Simulation summary

Within PBE, Rh3Co2Al5 (C2/m) is found to have a formation energy of -0.87 eV/atom.

Within PBEsol, RhCoNi2 (C2/m) is found to have a formation energy of 0.05 eV/atom.

galena (PbS) (Fm-3m) (started as rocksalt) was studied in PET-MAD-S 1.6 (machine-learned potential), where its formation energy equals -0.71 eV/atom. In the lab, it shows a formation enthalpy of -100 kJ/mol (298 K).

tetragonal RhCo5Al6 (P4/mmm) was studied in PBEsol, where its formation energy equals -0.70 eV/atom.

Within RPBE, Ge2ZrTiO6 (P4mm) (remark: doubtful: it includes the strain energy of another functional's geometry) is found to have a formation energy of -2.00 eV/atom.

rhombohedral Cd3Be2S5 (R3m) was studied in PBE, where its formation energy equals -0.67 eV/atom.

trigonal BaSr2Nb3O9 (P-3m1) was studied in AM05, where its formation energy equals -3.05 eV/atom.

HfTi3N4 (Pm-3m) was studied in PBE, where its formation energy equals -1.66 eV/atom.

Within r²SCAN+D3(BJ)-ATM, hexagonal ordered W0.5Mo0.5Se2 (P-6m2) is found to have a formation energy of -0.69 eV/atom.

Within PBE, Pt3NiGe2Si2 (Pm) is found to have a formation energy of -0.49 eV/atom.

tetragonal AgHg2N (P4/mmm) was studied in PBEsol, where its formation energy equals 0.84 eV/atom.

tetragonal NiCuAl2 (P4mm) was studied in PET-OMat-S (machine-learned potential), where its formation energy equals -0.33 eV/atom.

tetragonal SnZnO2 (P4mm) was studied in MACE-MPA-0 (machine-learned potential) (remark: doubtful: it includes the strain energy of another functional's geometry), where its formation energy equals -1.24 eV/atom.

orthorhombic CdZnSnO4 (Pmma) was studied in r2SCAN, where its formation energy equals -1.61 eV/atom.

tetragonal LiAlSi (P4/nmm) was studied in PBEsol, where its formation energy equals -0.15 eV/atom.

monoclinic Pb2SeSO6 (Pm) was studied in r2SCAN (remark: doubtful: it includes the strain energy of another functional's geometry), where its formation energy equals -1.30 eV/atom.